Simulation summary

| Compound | Case | Functional | Remark | Result |
|---|---|---|---|---|
| transition state for diffusion of O into the Si-terminated hexagonal MoSi2(10-11) surface | most weakly bound O adatom at a coverage of 5.6 atoms/nm² (4 per cell), the rest remaining adsorbed, between its most stable surface site and its most stable subsurface site within 2.15 Å of the surface | rev-vdW-DF2 | the saddle leads to a state with a displaced host atom | height h of O above the top atoms of the bare surface -1.16 Å; minimum O–Si interatomic distance 1.79 Å; minimum O–Mo interatomic distance 2.19 Å; distance d_O–O to the nearest neighbouring O of the overlayer 2.63 Å; AIM atomic charge q_O -1.53 e |
| interstitial oxygen impurity just beneath the (100) face of copper | 3 O* per cell, areal density 5.1 nm⁻², weakest-binding one moved to its minimum-energy site 2.15–4.3 Å under the surface, other O* staying adsorbed | rev-vdW-DF2 | - | height h of O above the top atoms of the bare surface -3.42 Å; minimum O–Cu interatomic distance 1.97 Å; distance d_O–O to the nearest neighbouring O of the overlayer 5.12 Å; AIM atomic charge q_O -1.08 e |